Calculated properties

Compound & Symmetry & System & Method & Remark & Energy of formation [eV/atom] \\
\hline
Cu2ZnGaTe4 & Aem2 & - & r2SCAN+SOC & doubtful: it includes the strain energy of another functional's geometry & -0.31 \\
NbWIrCu intermetallic & Pmm2, #25 & - & PET-OMat-S (machine-learned potential) & - & -0.09 \\
Hf$_4$ZrS$_9$Se & P3m1, #156 & - & SCAN & doubtful: it includes the strain energy of another functional's geometry & -1.76 \\
AgInSeTe & R3m & - & DFT-r2SCAN & - & -0.35 \\
Na2AgCuTe2 & P-6m2 & - & DFT-HSE06 & - & -0.64 \\
Ba3V2O8 & C2/m & - & DFT-r2SCAN & - & -3.18 \\
Ni$_2$CuIn intermetallic & Fm$\bar{3}$m, #225 & - & PET-OMat-S (machine-learned potential) & - & -0.05 \\
tantalum niobium oxide TaNbO$_5$ & Immm, #71 & - & MACE-MPA-0 (machine-learned potential) & - & -2.88 \\
delafossite-type CuNbN$_2$ & - & - & DFT-PBEsol & - & -0.51 \\
sodium barium lead telluride Na$_2$BaPb$_2$Te$_4$ & C2/m, #12 & - & PET-OMat-S (machine-learned potential) & - & -0.79 \\
MgZrNi$_4$ intermetallic & F$\bar{4}$3m, #216 & - & DFT-HSE06 & - & -0.33 \\
niobium titanium tin selenide NbTiSn$_2$Se$_8$ & C2/m, #12 & - & OFR2 & doubtful: it includes the strain energy of another functional's geometry & -0.67 \\
LaV2Si2C & P4/mmm & - & vdW-DF-cx & doubtful: it includes the strain energy of another functional's geometry & -0.67 \\
LiHfRhPb intermetallic & F$\bar{4}$3m, #216 & - & DFT-PBEsol & - & -0.49 \\
CuPtNi$_2$Al$_2$ intermetallic & Amm2, #38 & - & DFT (LDA) & doubtful: it includes the strain energy of another functional's geometry & -0.53 \\
magnesium cadmium zinc sulfide Mg$_2$CdZnS$_4$ & P3m1, #156 & P3m1 atomic arrangement with 10% mixed pairs & SCAN+rVV10 & doubtful: it includes the strain energy of another functional's geometry & -1.27 \\
IrNi12Ga3 & P4/mmm & - & DFT-PBEsol & - & -0.24 \\
WMo2VSe8 & P3m1 & - & HSE06+D3(BJ) & - & -0.75 \\
PtNi7B4 & Cmm2 & - & DFT-HSE06 & - & -0.20 \\
indium tin carbide In$_2$SnC & P6$_3$/mmc, #194 & - & DFT-PBEsol & - & 0.62 \\
BiPTe & Pnma, #62 & - & TPSS & doubtful: it includes the strain energy of another functional's geometry & 0.05 \\
GeHfO$_3$ & R3m, #160 & - & DFT (LDA) & - & -2.77 \\
gold tin indium antimonide AuSn$_4$InSb$_4$ & P2, #3 & - & OFR2 & doubtful: it includes the strain energy of another functional's geometry & 0.09 \\
MnGa$_2$PO$_8$ & Cmmm, #65 & - & DFT-HSE06 & doubtful: it includes the strain energy of another functional's geometry & -1.63 \\